| Crystal | Symmetry | Case | Functional | z − z_bulk (z along the outward normal of the vicinal surface) [Å] | Average change from bulk in the lengths of bonds to neighboring atoms [%] |
|---|---|---|---|---|---|
| TiN | Fm-3m | open step along [11-2] on the N-ended (111) surface, unreconstructed, one layer high, from the vicinal (243) surface with terraces 8.9 Å wide, second lowest-energy edge termination in PBEsol at midway chemical potentials, whose least coordinated atom is N with 2 neighbours, stoichiometric, mean over the N atoms with 3 neighbours within 2.53 Å | DFT (PBEsol) | -0.18 | -9.6 |